{"compound": "Ac2NpS6Tl2", "space_group": "C2/m, no. 12", "system": "recoil-free γ-ray resonance absorption by neptunium-237", "method": "r2SCAN+rVV10", "isomer shift against NpAl2 (Np) [mm/s]": -3}
{"compound": "NpO4Rb2Sr", "space_group": "P2/m, no. 10", "system": "recoil-free γ-ray resonance absorption by neptunium-237", "method": "r²SCAN", "isomer shift against NpAl2 (Np) [mm/s]": -5}
{"compound": "Cs2Ag2NpSe4", "space_group": "C2/m", "system": "237Np Mössbauer spectrum", "method": "r2SCAN+rVV10", "isomer shift against NpAl2 (Np) [mm/s]": 4}
{"compound": "GaNa3Np3S8", "space_group": "R-3m, no. 166", "system": "recoil-free γ-ray resonance absorption by neptunium-237", "method": "r²SCAN", "isomer shift against NpAl2 (Np) [mm/s]": 11}
{"compound": "Ce2NpS6Tl3", "space_group": "C2/m, no. 12", "system": "recoil-free γ-ray resonance absorption by neptunium-237", "method": "r2SCAN+rVV10", "isomer shift against NpAl2 (Np) [mm/s]": 20}
{"compound": "BaNpRb2Te4", "space_group": "P2/m, no. 10", "system": "recoil-free γ-ray resonance absorption by neptunium-237", "method": "r2SCAN+rVV10", "isomer shift against NpAl2 (Np) [mm/s]": 6}